Calculated properties

According to r²SCAN+rVV10, the band of the rock of CH3 bonded to Si (the highest in wavenumber of 3 such; 3 modes per cell) at the reacting site after the step Hf-O-H* + SiMe3(NMe2) → Hf-O-SiMe3* + HNMe2 (earlier: HfCl4 binds at O-H and loses Cl as HCl, then H2O replaces the grafted group's Cl with OH, releasing HCl (three times)) on α-cristobalite SiO2(101) with 4.9 single silanols per nm² (1.6 nm² cell) (remark: such values missed their lab check in r2SCAN+rVV10; the product may have lower forms) has a ν̃_harm of the band's lowest-wavenumber component of 850 cm-1, a harmonic wave number of the uppermost mode in the band of 868 cm-1, a harmonic frequency ω seen with the IR field perpendicular to the surface plane of 867 cm-1 and a harmonic vibrational frequency (E ∥ surface) of 857 cm-1.